DFT results

Calculations on a neutral Cu interstitial in Zn7Se6Te [Imm2] (28-atom cell, from the pure elements) with TM (remark: doubtful: it includes the strain energy of another functional's geometry) yield an E_f of 2.32 eV.
With PET-OMat-S (machine-learned potential), we obtain for a neutral tin vacancy (V_Sn) (next to 2 Si and 2 Sn) in ordered Si0.5Ge0.125Sn0.375 [Cmm2] (32-atom cell, chemical potentials of the pure elements) an E_f of 1.69 eV.
With HSE06, we obtain for a neutral antimony vacancy (V_Sb) (site 1 of 7) in ordered In0.125Ga0.875P0.125Sb0.875 [Cm] (32-atom cell, chemical potentials of the pure elements) (remark: doubtful: it includes the strain energy of another functional's geometry) an E_f of 2.82 eV.
Calculations on a neutral scandium antisite on the aluminum site (Sc_Al) in Al3AgSc3Ge2 [P31m] (27-atom cell, chemical potentials of the pure elements) with SOGGA yield an E_f of 0.38 eV.
Calculations on a neutral gallium antisite on the carbon site (Ga_C) in GaTi2C [R-3m] (28-atom cell, chemical potentials of the pure elements) with r2SCAN yield an E_f of 4.92 eV.
Calculations on a neutral vanadium vacancy (Vac_V) (next to 8 V) in Mo2V5Nb [I4/mmm] (32-atom cell, chemical potentials of the pure elements) with HSE06 (remark: doubtful: it includes the strain energy of another functional's geometry) yield an E_f of 3.03 eV.
Calculations on the neutral argon interstitial (Ar_i) in SrGe2 [Pnma] (24-atom simulation cell, Ge-rich chemical potentials) with HSE06 (remark: doubtful: it includes the strain energy of another functional's geometry) yield an E_f of 3.94 eV.
With LDA, we obtain for a neutral phosphorus vacancy (V_P) (site 1 of 3) in ordered InP0.75Sb0.25 [P1] (32-atom cell, chemical potentials of the pure elements) (remark: doubtful: it includes the strain energy of another functional's geometry) an E_f of 2.64 eV.
With PET-OMat-S (machine-learned potential), we obtain for a neutral platinum vacancy (V_Pt) (site 1 of 4) in Cu2Pt9Fe [P4/mmm] (48-atom cell, chemical potentials of the pure elements) (remark: not the ground state) an E_f of 1.22 eV.
With PBEsol, we obtain for a neutral Pd vacancy in Fe4RhPd4 [I4/mmm] (27-atom cell, from the pure elements) an E_f of 1.93 eV.
With HSE06, we obtain for a neutral nitrogen vacancy (V_N) (site 5 of 8) in ordered Sc0.375In0.375Ga0.25N [Cm] (48-atom cell, chemical potentials of the pure elements) (remark: doubtful: it includes the strain energy of another functional's geometry) an E_f of 2.74 eV.
Calculations on a neutral Al vacancy (site 2 of 2) in W2Al5 [P4/mbm] (42-atom cell, W-rich) with PET-OMat-S (machine-learned potential) (remark: doubtful: a label or description may not fit the structure that was computed) yield an E_f of 1.26 eV.
Calculations on a neutral antimony vacancy (V_Sb) in Au2Pd5Sb [C2/m] (32-atom cell, chemical potentials of the pure elements) with HSE06 (remark: doubtful: it includes the strain energy of another functional's geometry) yield an E_f of 3.42 eV.
With PBEsol, we obtain for a neutral sulfur vacancy (V_S) (site 1 of 2) in SnCdK2S4 [C2] (32-atom cell, chemical potentials of the pure elements) an E_f of 1.59 eV.
Calculations on a neutral nitrogen vacancy (V_N) in Hf6NO [R-3] (32-atom cell, chemical potentials of the pure elements) with r2SCAN (remark: doubtful) yield an E_f of 3.96 eV.
Calculations on the neutral copper interstitial (Cu_i) in OsLaRa2O6 [Fm-3m] (30-atom cell, chemical potentials of the pure elements) with r2SCAN+D3(BJ) (remark: not the ground state; doubtful: it includes the strain energy of another functional's geometry) yield an E_f of 3.88 eV.
With LDA, we obtain for a neutral mercury vacancy (V_Hg) (site 1 of 3) in ordered Cd0.5Hg0.375Zn0.125S [Pm] (32-atom cell, chemical potentials of the pure elements) (remark: doubtful: it includes the strain energy of another functional's geometry) an E_f of 3.04 eV.
With HSE06, we obtain for a neutral arsenic interstitial (As_i) in Sr2As [I4/mmm] (30-atom simulation cell, As-rich chemical potentials) (remark: doubtful: it includes the strain energy of another functional's geometry) an E_f of -0.97 eV.
Calculations on the neutral helium interstitial (He_i) in Rh (27-atom cell, chemical potentials of the pure elements) with PBEsol yield an E_f of 5.19 eV.
Calculations on a neutral Sr vacancy (next to 5 Pd and 3 Si) in Sr3Pd3Si [P-1] (28-atom cell, from the pure elements) with AM05 (remark: doubtful: it includes the strain energy of another functional's geometry) yield an E_f of 2.58 eV.
With HSE06, we obtain for a neutral copper antisite on the rhodium site (Cu_Rh) (site 1 of 2) in CuRh3 [I4/mmm] (32-atom simulation cell, Cu-rich chemical potentials) (remark: doubtful: it includes the strain energy of another functional's geometry) an E_f of 0.75 eV.
Calculations on the neutral lithium interstitial (Li_i) in CrZnPO5 [P-1] (32-atom cell, chemical potentials of the pure elements) with PBEsol yield an E_f of -1.07 eV.
With SevenNet-0 (machine-learned potential), we obtain for a neutral silicon vacancy (Vac_Si) in VSi2 [I4/mmm] (27-atom simulation cell, V-rich chemical potentials) an E_f of 0.59 eV.
Calculations on a neutral sulfur vacancy (V_S) (next to 4 Cd) in ZnCd5S2Te4 [P1] (24-atom cell, chemical potentials of the pure elements) with MACE-MPA-0+D3(BJ) (machine-learned potential) yield an E_f of 2.51 eV.
With r2SCAN, we obtain for a neutral gadolinium interstitial (Gd_i) in GdCsTe4 [P4/nbm] (24-atom cell, chemical potentials of the pure elements) (remark: doubtful) an E_f of 0.61 eV.
Calculations on a neutral aluminum antisite on the yttrium site (Al_Y) (next to 6 B, 12 Ni and 2 Y) in AlNi3YB [P6/mmm] (36-atom cell, chemical potentials of the pure elements) with r2SCAN+rVV10 yield an E_f of 1.61 eV.
Calculations on the neutral copper interstitial (Cu_i) in ordered Ga0.6Al0.4P0.6Sb0.4 [Cm] (30-atom cell, chemical potentials of the pure elements) with LDA (remark: doubtful: it includes the strain energy of another functional's geometry) yield an E_f of 1.61 eV.
Calculations on a neutral calcium antisite on the lead site (Ca_Pb) in PbCaSr2Se4 [P2/m] (32-atom cell, chemical potentials of the pure elements) with HSE06 (remark: doubtful: it includes the strain energy of another functional's geometry) yield an E_f of -3.24 eV.
With vdW-DF, we obtain for a neutral chromium vacancy (V_Cr) in Al6CrTi [P4/mmm] (32-atom cell, chemical potentials of the pure elements) (remark: doubtful: it includes the strain energy of another functional's geometry) an E_f of 0.85 eV.
With MACE-MPA-0 (machine-learned potential), we obtain for the neutral oxygen interstitial (O_i) in InPd14Mg [P4/mmm] (32-atom cell, chemical potentials of the pure elements) an E_f of 0.56 eV.
With rVV10, we obtain for a neutral lead vacancy (V_Pb) in SnPbLa2O6 [R3] (40-atom cell, chemical potentials of the pure elements) (remark: doubtful: it includes the strain energy of another functional's geometry) an E_f of 2.54 eV.
Calculations on a neutral mercury antisite on the cadmium site (Hg_Cd) (site 3 of 6) in HgCd6Se7 [R3m] (42-atom cell, chemical potentials of the pure elements) with HSE06 (remark: doubtful: it includes the strain energy of another functional's geometry) yield an E_f of 0.91 eV.